At the HSE06 + Boltzmann transport with a constant mean free path level, A15 Mo3Pt [Pm-3n] (r2SCAN structure) (remark: the same calculation in r2SCAN missed its lab check; the lattice has imaginary phonons at 295 K in one or more functionals) shows an apparent carrier density from the size of the mean Hall coefficient at 295 K of 36.9 ×10²² cm⁻³ and a Hall mobility at 295 K per nm of mean free path of 0.170 cm²/(V s).

At the LAK on r2SCAN geometries level, an O atom (bonded to 3 In and 1 Ga; 3.03 Å from the defect) at an O vacancy (charge 0; the missing O was bonded to 4 In; nearest metals In at 2.0 Å, In at 2.1 Å, In at 2.5 Å, In at 2.5 Å and Ga at 3.5 Å) in amorphous InGaZnO₄ with a low mass density of 5.53 g cm⁻³ (remark: such values missed their lab check; a learned potential made the glass) shows a quadrupole coupling C_Q of ¹⁷O of -2.34 MHz.

According to HSE06-D3(BJ)//r2SCAN+rVV10, the reaction O-H* + MoCl5 → O-MoCl4* + HCl at a full inhibitor layer of (dimethylamino)trimethylsilane (bound by SiMe3(NMe2) + H* → SiC3H9* + C2H7N; 2.5 per nm²) on amorphous HfO₂ with 6.7 OH/nm² (supercell area of 1.19 nm²) (remark: not checked against measurements; a product has no bond to the surface, and might desorb; a surface atom is drawn up, over an unknown barrier; one patch of a glass that a learned potential made; the separated products may be too high) has a reaction energy (from the separated reactants to the separated products) of -1.44 eV.

According to harmonic transition-state theory on rev-vdW-DF2, the reaction Sc(CH3NC(CH3)NCH2)* → Sc* + CH3NC(CH3)NCH2* on Al/Sc-terminated Al3Sc(111) (remark: this method missed its lab check on barriers; no saddle was found on the path) has a log10 of the forward rate constant in s⁻¹ (200 °C) of 0.9, a log10 of the forward rate constant in s⁻¹ (300 °C) of 3.0, a log10 of the forward rate constant in s⁻¹ (400 °C) of 4.4 and a log10 of the backward rate constant in s⁻¹ (300 °C, per site at unit coverages) of 10.6.

According to PBEsol, 2D NbOBr₂ (monolayer, NbOI₂ prototype) (in a form with no polar shift, on the polar form's lattice) (remark: not checked against measurements) has an energy relative to the polar form of 19.56 meV per 8-atom cell.

According to ωB97X-D3(BJ), gaseous IrCl(CO)2⁻ (doublet, anion of: dicarbonylchloroiridium) has a zero-point energy of 0.459 eV, a lowest harmonic wavenumber of 37 cm-1 and a highest harmonic wavenumber of 2014 cm-1.

According to CCSD(T)//ωB97X-D3(BJ), gaseous PbI4 (name: lead tetraiodide) (remark: not checked against measurements) has a vertical ionization energy of 9.52 eV, an adiabatic ionization energy of 9.05 eV and an adiabatic electron affinity of 3.60 eV.

At the ωB97M-V without VV10//ωB97X-D3(BJ) level, gaseous tmeda (name: tetramethylethylenediamine) shows a dipole moment of 0.63 D and a mean static electronic polarizability of 14.6 Å³.

At the transition-state theory on r2SCAN+rVV10 level, tetrakis(dimethylamido)zirconium adsorbed on a full inhibitor layer of acetylacetone (enol) (bound by Hacac → C5H7O2* + ½ H2; 2.7 per nm²), less one molecule per cell, on bare W(110) (1.48 nm² cell) (remark: not checked against measurements; with estimated vibrations) shows a log10 of the rate constant of molecular desorption in s⁻¹ (150 °C) of 12.3.

At the r2SCAN+rVV10 level, perovskite SrTiO3 with 6 Sn for Ti in 8 formula units (one quasi-random cell, stress-free, space group P21) (remark: not checked against measurements) shows a share of O in the valence band edge of 0.96, a share of O in the conduction band edge of 0.42, a share of Sn in the conduction band edge of 0.40 and a share of Ti in the conduction band edge of 0.14.

At the optB88-vdW//r2SCAN+rVV10 level, B2H6 adsorbed on 2×1-reconstructed Si(100) with both atoms of each dimer terminated by one Cl apiece (supercell area of 1.18 nm²) (remark: not checked against measurements) shows a molecular adsorption energy (negative if bound) of -0.25 eV.

According to r2SCAN+rVV10, a shorted capacitor of polar (Pca21) HfO2 (111) between Si-ended CoSi2(111) electrodes (6 cation planes thick, fluorite-type CoSi2 strained to fit the film, abrupt single-domain model, polarization counted from cubic fluorite) (remark: not checked against measurements) has a lower principal strain of the electrode to fit the film (positive if tensile) of -5.3 % and a higher principal strain of the electrode to fit the film (positive if tensile) of -2.8 %.

According to r2SCAN with HSE06 band edges, a magnesium interstitial (Mgᵢ) in zinc-blende GaP (under the most favourable growth conditions for the dopant, Δμ_Mg = -0.67 eV relative to the elemental phase) (remark: a lower state may be missing; not checked against measurements) has a formation energy with Fermi level at valence band top (charge +2) of 0.36 eV, a formation energy with Fermi level at valence band top (charge +1) of 2.46 eV, a formation energy with Fermi level at valence band top (charge 0) of 3.83 eV and a formation energy with Fermi level in mid gap of 2.62 eV.

At the HSE06 on r2SCAN+rVV10 geometries level, the polar Pca2₁ phase of HfO₂ with 6.25 cat.% Si (film constrained in plane to the (001) net of the polar phase, biaxially strained by -1%, own lowest-energy orientation, alloy modeled by one Hf₃₀Si₂O₆₄ SQS) (remark: not checked against measurements) shows an energy relative to the polar Pca21 film of 0.0 meV per formula unit.

At the DD-RSH-CAM level, Sn on Sc's site in cubic Sc2O3 [Ia-3] (on the 8a site with 6 O neighbours at a mean 2.12 Å) (remark: the host's gap may be too wide; this method missed its lab check) shows a transition level above valence band (+1/-1) of 5.41 eV and a transition level below conduction band (+1/-1) of 1.87 eV.

At the ωB97M-V//r2SCAN+rVV10 level, tetrakis(dimethylamido)hafnium adsorbed on a full inhibitor layer of butanoic acid (bound by nPrCOOH + NH2* → C4H7O2* + NH3; 4.3 per nm²), less one molecule per cell, on a-Si₃N₄ surface bearing 4.3 NH₂ groups and 4.3 NH groups per nm² (supercell area of 1.16 nm²) (remark: not checked against measurements; one patch of a glass that a learned potential made; the slab has a lower form) shows a molecular adsorption energy (negative if bound) of -0.83 eV.

According to B2GP-PLYP-D3(BJ)//ωB97X-D3(BJ), the gas-phase dissociative electron attachment e⁻ + Ta(NtBu)(OH) → Ta(OH)⁻ + NtBu (remark: not checked against measurements) has a thermochemical threshold energy at 0 K of 5.98 eV.

According to r2SCAN, a regular Hf-O bond near the interface of amorphous HfO2 on amorphous In2O3 (2.0 Å into the amorphous HfO2 from interface 1, total charge 0, reaction: among the atoms of Hf-O + HF, a step that breaks O-H and forms O-H) (remark: one path at one site in one model; not checked against measurements) has a reaction energy (final less initial state) of 0.51 eV.

At the r2SCAN level, an H atom (neighbours Ga at 1.64 Å (which has 3 O), In at 2.02 Å (5 O); nearest O at 2.52 and 2.60 Å; H at 2.21 Å) at an O vacancy holding two H (charge 0; as two H on metals; the missing O was bonded to 1 In and 2 Ga; nearest metals Ga at 1.9 Å, Ga at 2.0 Å, In at 2.2 Å, In at 3.5 Å and Ga at 3.7 Å) in amorphous In-Ga mixed oxide with a molar In-to-Ga ratio of 1:1 (remark: such values missed their lab check, which had only other elements; a learned potential made the glass) shows a quadrupole coupling C_Q of ²H of 0.081 MHz and a field-gradient asymmetry η of 0.08.

According to rev-vdW-DF2, cyclo[CH2CH2CH2CH2CH2] adsorbed on Mo/N-terminated β-Mo2N(001) (remark: this method missed its lab check on binding energies) has a harmonic free energy of adsorption at 10 Pa (200 °C) of 0.52 eV, a harmonic free energy of adsorption at 10 Pa (300 °C) of 0.77 eV and a harmonic free energy of adsorption at 10 Pa (400 °C) of 1.00 eV.

According to PBEsol + harmonic transition-state theory on rescaled r2SCAN geometries and vibrations, oxygen hopping between interstitial positions in hexagonal CW [P6̄m2] (in the (001) plane, where transport is slowest) (remark: not checked against measurements; a lower path may have been missed; most of the impurity would be trapped at vacancies, so a measured diffusivity would be lower) has a log10 of the diffusivity in m²/s (100 °C) of -43.2, a log10 of the diffusivity in m²/s (400 °C) of -26.5, a log10 of the diffusivity in m²/s (800 °C) of -18.7, an activation energy of diffusion (Arrhenius slope at 400 °C) of 2.78 eV and a log10 of the diffusion prefactor D0 in m²/s (400 °C) of -5.6.

According to rev-vdW-DF2, one indium atom incorporated on the iridium sublattice of IrSi at 3.5 Å below the silicon-terminated (011) face (lattice constants ordered b < a < c) (remark: this method missed its lab check on pure metals; a whole plane shifted sideways, so it may depend on the slab's size) has a substitution energy (In taken from gaseous InH3 minus 3/2 H2, Ir returned to solid Ir) of -0.39 eV.

According to ωB97M-V//ωB97X-D3(BJ), the gas-phase reaction e + RhCl(CO)₂ → Rh(CO)₂ + Cl⁺ + 2e (remark: not checked against measurements) has a thermochemical threshold energy at 0 K of 16.66 eV.

According to RPBE//rev-vdW-DF2, the reaction dmap* → CH3N(CH2)CH2CH(CH3)O* + H* on Ni-terminated δ-Ni2Si(100) (axes b < a < c) (dmap: 1-dimethylamino-2-propoxide) has an activation barrier from the adsorbed reactant of 1.17 eV.

At the HSE06-D3(BJ)//r2SCAN+rVV10 with a ωB97M-V cluster correction level, the reaction Cl* + H* → HCl(g) (recombinative desorption) at neighbouring atoms of two dimers in one row (Ge-Cl and Ge-H) on Ge (001) (2x1, otherwise H-covered, dimer partner of first atom: 1 B) (H-free B, 2.56 nm² cell) (remark: r2SCAN+rVV10 missed its lab check on barriers; no saddle was found) shows an activation barrier of 2.44 eV.

According to detailed balance with unit sticking on RPBE//rev-vdW-DF2, H₂/RhAl(110) with mixed Al/Rh termination (remark: the same calculation in rev-vdW-DF2 missed its lab check on binding energies) has a log10 of the desorption rate constant in s⁻¹ (200 °C) of 11.7, a log10 of the desorption rate constant in s⁻¹ (300 °C) of 12.1 and a log10 of the desorption rate constant in s⁻¹ (400 °C) of 12.5.

At the DD-r2SCAN level, a native zirconium interstitial (Zrᵢ) in monoclinic O₂Zr [P2₁/c] (global-minimum configuration found for each charge state) (remark: a doubtful state; not checked against measurements) shows a relaxation volume (charge +4, Fermi level at the valence band top) of 19.8 Å³, a relaxation volume (charge +4, Fermi level at the conduction band bottom) of 21.0 Å³, a slope of the formation energy with tensile biaxial strain in the (001) plane (charge +4, Fermi level at the valence band top) of -199 meV/% and a slope of the formation energy with tensile strain under uniaxial stress along [100] (charge +4, Fermi level at the valence band top) of -7 meV/%.

According to scalar-relativistic LDA, an isolated pair of neutral Sc and Au atoms (lowest electronic state found, spin-unrestricted) (remark: unlike r2SCAN's) has a net number of unpaired spins (0.3 Å apart) of 2, a net number of unpaired spins (1.8 Å apart) of 0.00 and a net number of unpaired spins (2 Å apart) of 0.00.

According to TASK, interstitial H near the interface of amorphous SiO2 on amorphous InGaZnO4 (model 2) (0.2 Å into the amorphous InGaZnO4 from interface 1, bonded to 1 O at charge +1, bonded to 1 In + 1 Zn at charge -1) (remark: one site in one model; shallow levels aren't counted; includes a wider rearrangement of the stack) has a stable charge with the Fermi level at the VBM of amorphous InGaZnO4 of 1 e and a stable charge with the Fermi level at the CBM of amorphous InGaZnO4 of -1 e.

At the transition-state theory on RPBE with r2SCAN+rVV10's prefactor level, one Cu atom adsorbed on two Ru monolayers grown pseudomorphically on Ir(111) (remark: not checked against measurements; the added element's arrangement is assumed) shows a rate per path of hopping in the easiest direction (25 °C) of 5.1e+10 s⁻¹.

At the DD-PBE0 + transition-state theory with r2SCAN prefactors level, an O vacancy in amorphous In-Ga-Zn oxide (In:Ga:Zn = 1:1:2) (162-atom sample no. 4) (remark: a learned potential made the glass; not checked against measurements; corrected for the glass's own relaxation) shows a log10 of the defect's diffusivity in cm²/s (at 100 °C, Fermi level at the conduction band minimum, with trapping at charge 0) of -29.5, a log10 of the defect's diffusivity in cm²/s (at 200 °C, Fermi level at the conduction band minimum, with trapping at charge 0) of -23.5, a log10 of the defect's diffusivity in cm²/s (at 300 °C, Fermi level at the conduction band minimum, with trapping at charge 0) of -19.7 and a log10 of the defect's diffusivity in cm²/s (at 400 °C, Fermi level at the conduction band minimum, with trapping at charge 0) of -17.0.

According to ωB97M-V//ωB97X-D3(BJ), the gas-phase dissociation Si(NMe2)3(OH) → Si(NMe2)2(OH) + NMe2 (remark: not checked against measurements) has a bond dissociation energy at 0 K of 4.35 eV.